Computed values

According to LDA, ThCr2Si2-type Co$_{2}$SrSi$_{2}$ [I4/mmm] has a near-Fermi-level density of states (DOS, window half-width ≈ 0.2 eV) of 0.451 states/eV per atom.